Simulation summary

r2SCAN+rVV10 predicts that P63/mmc Mg(10-11) on Fm-3m TiN(100) has an interfacial work of separation of 1.40 J m⁻², a closest atomic contact across the interface of 2.17 Å and an interfacial contact potential of 1.05 eV. r2SCAN+rVV10 with HSE06 band edges gives HfSeS on SnS an electron barrier from SnS into HfSeS of -1.54 eV.